First-principles data

Formula; Symmetry; Case; Method; Remark; Result
cubic Mo (molybdenum); Im3̄m; Pd on Mo's site at the top of the slip by 1/2[11-1] on (112); RPBE on r2SCAN geometries; not checked against measurements; segregation energy at the site closest to the fault plane (negative = bound) -0.961 eV
amorphous Al₂O₃ film surface with an areal OH density of 7.2/nm²; -; "H2O adsorbed on a full inhibitor layer of (dimethylamino)trimethylsilane (bound by SiMe3(NMe2) + H* → SiC3H9* + C2H7N; 2.7 per nm²), A = 1.11 nm² per cell"; transition-state theory on ωB97M-V//r2SCAN+rVV10; "r2SCAN+rVV10 missed its lab check on layers' densities and losses; one patch of a glass that a learned potential made; the slab has a lower form"; "activation energy of non-dissociative desorption at 250 °C (Arrhenius) 0.78 eV; log10 of the molecular desorption rate constant in s⁻¹ at 150 °C 7.3; log10 of the molecular desorption rate constant in s⁻¹ at 250 °C 9.1; log10 of the molecular desorption rate constant in s⁻¹ at 350 °C 10.3; log10 of the molecular desorption rate constant in s⁻¹ at 450 °C 11.2"
the gas-phase reaction GeI4 + HF → GeFI3 + HI; -; -; ωB97M(2)//PBE0-D3(BJ); -; heat of reaction at 298 K (ΔH, negative if exothermic) 24.0 kJ/mol
single Pt atom on freestanding 1T-ZrS₂ monolayer with one S vacancy in the top S layer; -; as-landed position, atom supplied from below; r2SCAN+rVV10; the spin state depends on the k-mesh; "Hirshfeld spin moment of Pt 0.00 Bohr magnetons; total magnetization 0 Bohr magnetons"
gas-phase reaction GaH → Ga + H; -; -; ωB97M(2)//PBE0-D3(BJ); not checked against measurements; enthalpy of bond dissociation at 298 K 273.6 kJ/mol
a free-standing (100) film of 8 cation layers cut from polar orthorhombic (Pca21) HfO2; -; polar axis c, with 2 × (O replaced by 2 F) on each face per 25 Å² cell; r2SCAN on r2SCAN+rVV10 geometries; not checked against measurements; "surface energy per unit area (mean of both faces, relative to the crystal and free HF and H2O at 0 K) -1.2 J/m^2; total energy referenced to the monoclinic (P21/c) bulk crystal and isolated HF and H₂O at T = 0 K -182.0 meV per cation; energy of the uncleaved crystal above the bulk monoclinic phase (space group P21/c) 61.7 meV per cation; E_sub per substitution of 2 F for one O on the pristine slab, using HF and producing H₂O (negative when energetically favoured) -2.322 eV; abs(E_vac(top face) − E_vac(bottom face)) 0.00 eV"
interstitial H in amorphous Ga-Zn oxide (Ga:Zn = 1:2); -; charge -1, as a hydroxyl whose O is bonded to Zn at 2.00 Å, Zn at 2.06 Å, Ga at 2.12 Å, with the next O 1.68 Å from H; r2SCAN meta-GGA; "a learned potential made the glass; this method's wavenumbers just missed their lab check"; "harmonic O-H stretching frequency 3119 cm⁻¹; R_O-H 0.996 Å; H Bader charge 0.62 e"
4H-silicon carbide; P6₃mc; B_Si–O_C pair, 4H polytype, charge 0, spin 1/2, on the hexagonal site of C and the quasi-cubic site of Si, about Cs symmetry, nucleus: Si with 1 O at 1.85 Å and 3 C at 1.85 to 1.86 Å, 3.6 Å from the atom with the most spin, mean of 2 alike; PBEsol on HSE06 geometries; "rough, as it's sensitive to the k-mesh; the isotropic part lacks core polarization"; "²⁹Si Fermi contact term -26.8 MHz; silicon-29 dipolar hyperfine coupling constant (A∥ − A_iso)/2 -4.77 MHz"
amorphous indium gallium zinc oxide with an atomic ratio of In:Ga:Zn = 5:1:6; -; "O atom (bonded to 1 In and 3 Zn; 3.05 Å from the defect) at an O vacancy (charge 0; the missing O was bonded to 1 In, 1 Ga and 2 Zn; nearest metals Ga at 1.7 Å, In at 1.8 Å, Zn at 1.9 Å, Zn at 2.8 Å and Zn at 2.9 Å)"; LAK on r2SCAN geometries; "such values missed their lab check; a learned potential made the glass"; NQCC C_Q for ¹⁷O 1.40 MHz
LuIr3B2; P6/mmm; -; DFT (PBEsol); the lattice has imaginary phonons at 295 K in one or more functionals; "lattice parameter along the a axis 5.3805 Å; unit cell dimension c 3.1146 Å"
the gas-phase dissociative ionization e⁻ + GaH(NH2) → GaH⁺ + NH2 + 2 e⁻; -; -; r2SCAN-D4//ωB97X-D3(BJ); not checked against measurements; minimum energy thermochemically required for the reaction at 0 K 10.62 eV
a-Si₃N₄ with 4.3 NH₂/nm² and 4.3 NH/nm²; -; "reaction C5H9O2* + H* → C4H10 + CO2* at a full inhibitor layer of pivalic acid (bound by tBuCOOH + NH2* → C5H9O2* + NH3; 3.4 per nm²), A = 1.16 nm² per cell"; r2SCAN+rVV10; "an unconfirmed saddle; one patch of a glass that a learned potential made; the saddle may be that of another motion; the slab has a lower form"; "Bader charge of the reacting N atom at the transition state -1.46 e; Bader charge of the reacting H atom at the transition state 0.42 e"
unsupported (100) nanosheet comprising 6 cationic layers of orthorhombic Pca21-Hf₀.₅Zr₀.₅O₂; -; polar axis c, Hf and Zr in alternate planes, 1×2 cell, bare, doped with 2 La for Hf and 1 O vacancy per 51 Å² cell, dopants in the middle layers; r2SCAN on r2SCAN+rVV10 geometries; "not checked against measurements; the doped film is only metastable; its sign can depend on which middle layer the dopants took"; change in the vacuum-level step ΔE_vac due to doping (high-E_vac minus low-E_vac surface, labeled before doping) -0.74 eV
the aqueous oxidation of the Si-Si bond of SiH(SiH3)2-SiH3 (a cluster model of silicon) by HO2⁻; -; 3 further explicit waters, etchant at 1 mol/L, multistep oxidation; ωB97M-V/C-PCM//B3LYP-D4; this method missed its lab check; "largest free energy barrier at 25 °C measured from the reactants or any preceding minimum 34.1 kJ/mol; per-bond log10 TST rate (rate in s⁻¹) for 1 M etchant at T = 25 °C 6.8"
TiCpCl2 adsorbed on Si-terminated TiSi(210) (axes b < c < a); -; -; rev-vdW-DF2; -; "d(Ti_ads–Si_surf), shortest 2.57 Å; shortest bond from adsorbate Ti to surface Ti 3.25 Å; d(Cl_ads–Ti_surf), shortest 2.40 Å; longest intra-adsorbate Ti-C bond length 2.39 Å; max. C-C bond length (adsorbate) 1.43 Å; longest intra-adsorbate Ti-Cl bond length 2.43 Å"
amorphous In-Ga-Zn oxide (In:Ga:Zn = 1:2:1); -; "O atom (neighbours Ga at 1.84 Å (which has 4 O), Ga at 1.96 Å (3 O), Zn at 2.10 Å (4 O), Ga at 2.33 Å (5 O); 2.71 Å from the defect) at an O vacancy (charge +1; the missing O was bonded to 1 In and 2 Ga; nearest metals Ga at 1.7 Å, In at 2.7 Å, Ga at 2.9 Å, Ga at 3.0 Å and Zn at 3.1 Å)"; HSE06 on r2SCAN geometries; "not checked against measurements; a learned potential made the glass; this form is never the stable one in HSE06"; "A_iso(¹⁷O) -61.8 MHz; ¹⁷O hyperfine principal value (smallest in magnitude) -51.9 MHz; principal ¹⁷O HFCC (middle in magnitude) -52.1 MHz; ¹⁷O hyperfine tensor eigenvalue of greatest magnitude -81.3 MHz"
HfZrO4; Pc; Si on Hf's site, polar orthorhombic phase, Hf and Zr in alternate (001) planes, charge +1, spin 1/2, about C1 symmetry, nucleus: O with 1 Si at 1.62 Å, 1 Zr at 2.33 Å and 1 Hf at 2.35 Å, 2.95 Å from the atom with the most spin; HSE06 hybrid DFT; -; integrated p spin density inside the atomic PAW sphere 0.011 electrons
amorphous phase of SiO₂; -; one CO2 molecule, at rest in the lowest-energy site of one cell, centered 3.17 Å from the nearest atom of the pristine glass, shortest O–O contact 3.04 Å; r2SCAN+rVV10; a learned potential made the glass; "highest harmonic frequency of the guest (host atoms fixed) 2410 cm⁻¹; 2nd highest harmonic frequency of the guest (host atoms fixed) 1350 cm⁻¹; harmonic vibrational frequency of the guest's 3rd highest mode with the glass atoms frozen 640 cm⁻¹; 4th highest guest harmonic frequency in the frozen-host approximation 640 cm⁻¹; 5th highest guest harmonic frequency in the frozen-host approximation 110 cm⁻¹; 6th highest guest harmonic frequency in the frozen-host approximation 60 cm⁻¹"
anatase-type TiO₂ containing 2 interstitial Li and 2 Ti-site Sc for every 8 formula units; -; most stable configuration found, cell and ions fully relaxed, P1̄ symmetry, ideal anatase axes (a ≤ b), single-domain response at fixed strain, T = 0 K; DFT (PBEsol); "the same calculation in r2SCAN+rVV10 missed its lab check; functionals give different space groups; seems to include a switch that may be irreversible"; "b-axis large-signal dielectric constant κ for a ±1 MV/cm field swing 138; ΔPb from 0 to 1 MV/cm (E ∥ b) 12.13 μC/cm²; dielectric energy density at an applied field of 1 MV/cm in the b direction 4.44 J/cm³"
cubic RuAl (ruthenium aluminide); Pm3̄m; O trapped at a vacancy of Ru, oxygen with 2 Al and 3 Ru in its coordination shell; RPBE on rescaled r2SCAN geometries; not checked against measurements; "binding energy of interstitial oxygen to the vacancy excluding ZPE (positive for attraction) 0.98 eV; Eb(O–vacancy) for interstitial O (positive = bound, incl. r²SCAN ZPE) 0.98 eV"
Ca and Hf co-doped wurtzite AlN (4.17% and 4.17% of cation sites, respectively); -; single-domain, fully relaxed Al₄₄Ca₂Hf₂N₄₈ supercell, one special quasi-random structure; DFT-LDA; the same calculation in r2SCAN+rVV10 missed its lab check; "piezoelectric charge constant d33 8.7 pm/V; piezoelectric charge constant d31 -3.5 pm/V; piezoelectric charge constant d15 -3.5 pm/V; effective piezoelectric coefficient d33,f of a clamped film along c 5.97 pm/V"
gas-phase reaction SiH(CH₃)₃ + HCOOH → Si(CH₃)₃(OCHO) + H₂; -; -; r2SCAN-D4//ωB97X-D3(BJ); the same calculation in ωB97M-V missed its lab check on activation energies; Δ‡H at 298 K (singlet PES, referenced to separated reactants) 92.3 kJ/mol
formation of the SnH(C₂H₄)⁺/H⁻ ion pair in electron collisions with free SnH₂(C₂H₄) molecules; -; -; r2SCAN-D4//ωB97X-D3(BJ); not checked against measurements; minimum energy thermochemically required for the reaction at 0 K 8.58 eV
gaseous RhBr(CO)2; -; name: bromodicarbonylrhodium; ωB97M-V without VV10//ωB97X-D3(BJ); not checked against measurements; α_iso (static, electronic) 13.1 Å³